First-principles data

According to r2SCAN meta-GGA, AsC2Cr4Ga (P-6m2) has an imaginary dielectric function ε_2 (interband only) at 0.5 eV of 25, an imaginary dielectric function ε_2 (interband only) at 0.75 eV of 29, an imaginary dielectric function ε_2 (interband only) at 1 eV of 28, an imaginary dielectric function ε_2 (interband only) at 1.25 eV of 30, an imaginary dielectric function ε_2 (interband only) at 1.5 eV of 27 and an imaginary dielectric function ε_2 (interband only) at 2 eV of 25.
At the r2SCAN meta-GGA level, Ni9Zn2Al (P4/mmm) shows an imaginary dielectric function ε_2 (interband only) at 0.5 eV of 42, an imaginary dielectric function ε_2 (interband only) at 0.75 eV of 61, an imaginary dielectric function ε_2 (interband only) at 1 eV of 66, an imaginary dielectric function ε_2 (interband only) at 1.25 eV of 42, an imaginary dielectric function ε_2 (interband only) at 1.5 eV of 30 and an imaginary dielectric function ε_2 (interband only) at 2 eV of 20.
According to r2SCAN meta-GGA, Mg5Ga6 (P63/mcm) has an imaginary dielectric function ε_2 (interband only) at 0.5 eV of 85, an imaginary dielectric function ε_2 (interband only) at 0.75 eV of 60, an imaginary dielectric function ε_2 (interband only) at 1 eV of 45, an imaginary dielectric function ε_2 (interband only) at 1.25 eV of 38, an imaginary dielectric function ε_2 (interband only) at 1.5 eV of 39 and an imaginary dielectric function ε_2 (interband only) at 2 eV of 35.
At the r2SCAN meta-GGA level, Y2CoCdC (P4/mmm) shows an imaginary dielectric function ε_2 (interband only) at 0.5 eV of 61, an imaginary dielectric function ε_2 (interband only) at 0.75 eV of 31, an imaginary dielectric function ε_2 (interband only) at 1 eV of 20, an imaginary dielectric function ε_2 (interband only) at 1.25 eV of 17, an imaginary dielectric function ε_2 (interband only) at 1.5 eV of 16 and an imaginary dielectric function ε_2 (interband only) at 2 eV of 15.
At the r2SCAN meta-GGA level, GeHf4N2P (P-6m2) shows an imaginary dielectric function ε_2 (interband only) at 3 eV of 17 and an imaginary dielectric function ε_2 (interband only) at 5 eV of 7.1.
At the r2SCAN meta-GGA level, Ga3Ge2RhSc2Y (Amm2) shows an imaginary dielectric function ε_2 (interband only) at 0.5 eV of 26, an imaginary dielectric function ε_2 (interband only) at 0.75 eV of 9.5, an imaginary dielectric function ε_2 (interband only) at 1 eV of 13, an imaginary dielectric function ε_2 (interband only) at 1.25 eV of 19, an imaginary dielectric function ε_2 (interband only) at 1.5 eV of 21 and an imaginary dielectric function ε_2 (interband only) at 2 eV of 21.
At the r2SCAN meta-GGA level, Mg3RuY4 (P4/mmm) shows an imaginary dielectric function ε_2 (interband only) at 0.5 eV of 64, an imaginary dielectric function ε_2 (interband only) at 0.75 eV of 39, an imaginary dielectric function ε_2 (interband only) at 1 eV of 28, an imaginary dielectric function ε_2 (interband only) at 1.25 eV of 21, an imaginary dielectric function ε_2 (interband only) at 1.5 eV of 18 and an imaginary dielectric function ε_2 (interband only) at 2 eV of 15.
According to r2SCAN meta-GGA, Cu4LaMgSc2 (R-3m) has an imaginary dielectric function ε_2 (interband only) at 0.5 eV of 80, an imaginary dielectric function ε_2 (interband only) at 0.75 eV of 56, an imaginary dielectric function ε_2 (interband only) at 1 eV of 49, an imaginary dielectric function ε_2 (interband only) at 1.25 eV of 35, an imaginary dielectric function ε_2 (interband only) at 1.5 eV of 24 and an imaginary dielectric function ε_2 (interband only) at 2 eV of 11.
At the r2SCAN meta-GGA level, IrRh2Sc4 (R-3m) shows an imaginary dielectric function ε_2 (interband only) at 0.5 eV of 48, an imaginary dielectric function ε_2 (interband only) at 0.75 eV of 40, an imaginary dielectric function ε_2 (interband only) at 1 eV of 29, an imaginary dielectric function ε_2 (interband only) at 1.25 eV of 31, an imaginary dielectric function ε_2 (interband only) at 1.5 eV of 29 and an imaginary dielectric function ε_2 (interband only) at 2 eV of 16.
According to r2SCAN meta-GGA, La2RhPtZn4 (Amm2) has an imaginary dielectric function ε_2 (interband only) at 3 eV of 14 and an imaginary dielectric function ε_2 (interband only) at 5 eV of 6.7.
According to r2SCAN meta-GGA, Mg6SnZn (P4/mmm) has an imaginary dielectric function ε_2 (interband only) at 3 eV of 8.6 and an imaginary dielectric function ε_2 (interband only) at 5 eV of 1.4.
At the r2SCAN meta-GGA level, Co2InNb (Fm-3m) shows an imaginary dielectric function ε_2 (interband only) at 3 eV of 22 and an imaginary dielectric function ε_2 (interband only) at 5 eV of 8.3.
According to r2SCAN meta-GGA, GaIrZr2 (P2_1/m) has an imaginary dielectric function ε_2 (interband only) at 0.5 eV of 61, an imaginary dielectric function ε_2 (interband only) at 0.75 eV of 37, an imaginary dielectric function ε_2 (interband only) at 1 eV of 31, an imaginary dielectric function ε_2 (interband only) at 1.25 eV of 29, an imaginary dielectric function ε_2 (interband only) at 1.5 eV of 24 and an imaginary dielectric function ε_2 (interband only) at 2 eV of 21.
At the r2SCAN meta-GGA level, beta-WB (Cmcm) shows an imaginary dielectric function ε_2 (interband only) at 3 eV of 13 and an imaginary dielectric function ε_2 (interband only) at 5 eV of 13.
At the r2SCAN+rVV10 level, BiSc4SnTe2 (P2/m) shows an imaginary dielectric function ε_2 (interband only) at 3 eV of 11 and an imaginary dielectric function ε_2 (interband only) at 5 eV of 8.2.
According to r2SCAN meta-GGA, Nb2Pd6Pt (C2/m) has an imaginary dielectric function ε_2 (interband only) at 3 eV of 28 and an imaginary dielectric function ε_2 (interband only) at 5 eV of 7.5.
According to r2SCAN meta-GGA, C2TaZr (R-3m) has an imaginary dielectric function ε_2 (interband only) at 3 eV of 10 and an imaginary dielectric function ε_2 (interband only) at 5 eV of 15.
According to r2SCAN meta-GGA, La2Pd6GaSi (Pmmn) has an imaginary dielectric function ε_2 (interband only) at 0.5 eV of 72, an imaginary dielectric function ε_2 (interband only) at 0.75 eV of 46, an imaginary dielectric function ε_2 (interband only) at 1 eV of 35, an imaginary dielectric function ε_2 (interband only) at 1.25 eV of 28, an imaginary dielectric function ε_2 (interband only) at 1.5 eV of 22 and an imaginary dielectric function ε_2 (interband only) at 2 eV of 17.
At the r2SCAN meta-GGA level, Al2Pd5Zn (I4/mmm) shows an imaginary dielectric function ε_2 (interband only) at 3 eV of 8.1 and an imaginary dielectric function ε_2 (interband only) at 5 eV of 5.9.
According to r2SCAN meta-GGA, Al3Co2Ru (P4/mmm) has an imaginary dielectric function ε_2 (interband only) at 3 eV of 9.4 and an imaginary dielectric function ε_2 (interband only) at 5 eV of 6.6.
According to r2SCAN meta-GGA, Al12Ni (Im-3) has an imaginary dielectric function ε_2 (interband only) at 0.5 eV of 188, an imaginary dielectric function ε_2 (interband only) at 0.75 eV of 116, an imaginary dielectric function ε_2 (interband only) at 1 eV of 95, an imaginary dielectric function ε_2 (interband only) at 1.25 eV of 87, an imaginary dielectric function ε_2 (interband only) at 1.5 eV of 66 and an imaginary dielectric function ε_2 (interband only) at 2 eV of 31.
At the r2SCAN meta-GGA level, LaTiIr2Zn (I-4m2) shows an imaginary dielectric function ε_2 (interband only) at 0.5 eV of 69, an imaginary dielectric function ε_2 (interband only) at 0.75 eV of 51, an imaginary dielectric function ε_2 (interband only) at 1 eV of 41, an imaginary dielectric function ε_2 (interband only) at 1.25 eV of 28, an imaginary dielectric function ε_2 (interband only) at 1.5 eV of 21 and an imaginary dielectric function ε_2 (interband only) at 2 eV of 28.
According to r2SCAN+rVV10, CuNaSe3Te (P2_1/m) has an imaginary dielectric function ε_2 (interband only) at 3 eV of 15 and an imaginary dielectric function ε_2 (interband only) at 5 eV of 5.1.
According to r2SCAN meta-GGA, AuLa2Rh (R-3m) has an imaginary dielectric function ε_2 (interband only) at 3 eV of 13 and an imaginary dielectric function ε_2 (interband only) at 5 eV of 6.8.